{"compound": "monoclinic As1 Ga2 In4 P3 Sb2", "space_group": "#8", "method": "PBE+rVV10L", "remark": "doubtful: it includes the strain energy of another functional's geometry", "energy relative to the composition-weighted average of In4Ga2P3Sb3 and In4Ga2P3As3 in their Cm forms [meV atom⁻¹]": 8.380}